* clean (110) facet of W, reaction HfCp(NMe2)3 → C11H22HfN3* + H* (by C-H scission; HfCp(NMe2)3 = (cyclopentadienyl)tris(dimethylamido)hafnium) at a full inhibitor layer of methanesulfonic acid (bound by MeSO3H → CH3SO3* + ½ H2; 6.1 per nm²), less one molecule per cell,, 1.48 nm² cell: r²SCAN+rVV10 (remark: the inhibitors move aside, over an unknown barrier) reacting C-H distance at the transition state 1.56 Å, reacting H-W distance at the transition state 3.59 Å, reacting C-W distance at the transition state 2.21 Å
* clean (111) facet of Cu, reaction Hf(NMe2)4 → C8H23HfN4* + H* (by C-H scission; Hf(NMe2)4 = tetrakis(dimethylamido)hafnium) at a full inhibitor layer of thiophene (bound by thiophene → C4H3S* + ½ H2; 4.7 per nm²), less one molecule per cell,, 1.48 nm² cell: r²SCAN+rVV10 reacting C-H distance at the transition state 1.88 Å, reacting H-Cu distance at the transition state 1.66 Å, reacting C-Cu distance at the transition state 2.85 Å
* clean (111) facet of Pt, reaction Ru(tmm)(CO)3 → C7H5O3Ru* + H* (by C-H scission; Ru(tmm)(CO)3 = tricarbonyl(trimethylenemethane)ruthenium) at a full inhibitor layer of ethanol (bound by EtOH → C2H5O* + ½ H2; 4.2 per nm²), 1.67 nm² cell: r²SCAN+rVV10 (remark: the reference layer relaxed to a lower form) reacting C-H distance at the transition state 1.69 Å, reacting H-Pt distance at the transition state 2.48 Å, reacting C-Pt distance at the transition state 2.01 Å
* clean (0001) facet of Ru, reaction AlMe3 → C3H8Al* + H* (by C-H scission; AlMe3 = trimethylaluminium) at a full inhibitor layer of aniline (bound by aniline → C6H6N* + ½ H2; 1.9 per nm²), 1.57 nm² cell: r²SCAN+rVV10 (remark: an unconfirmed saddle; other bonds change too) reacting C-H distance at the transition state 1.50 Å, reacting H-Ru distance at the transition state 2.55 Å, reacting C-Ru distance at the transition state 2.33 Å